Simulation summary

## ordered Rb₃.₅K₀.₅HClBr₂ (Cm)
DFT (PBEsol) results
enthalpy of mixing ΔH_mix from the P2/m end members K₄HClBr₂ and Rb₄HClBr₂: 2.526 meV atom⁻¹